First-principles data

formula & case & theory & remark & binding energy to the surface (negative if bound) [eV] \\
\hline
CF adsorbed on α-cristobalite SiO$_2$(101) with 4.9 × 10¹⁴ single silanols per cm² & molecular adsorbate, areal density 0.61 nm⁻² & RPBE-D3//r2SCAN+rVV10 & the same calculation in r2SCAN+rVV10 missed its lab check; at best metastable, as a reacted form is lower in r2SCAN+rVV10 & -0.30 \\